First-principles data

## Ag2FeSnS4 (Fmm2), +1% biaxial strain in the (001) plane
r2SCAN results
computed band-gap energy: 0.34 eV

## Sc₂Pt₆B (Fm3̄m, cubic), at the lattice parameters of Sc₂Ni₆B
LDA results
computed band-gap energy: 0.00 eV

## CsSr₂BiO₅ (Immm, orthorhombic)
DD-RSH-CAM results
computed band-gap energy: 4.19 eV

## ordered GaSb₀.₂₅As₀.₇₅ (Cm, monoclinic)
rev-vdW-DF2 results
computed band-gap energy: 0.00 eV
measured: GaSb0.25As0.75 (alloy, F-43m): band gap 1.08 eV (film, 300 K, photoemission)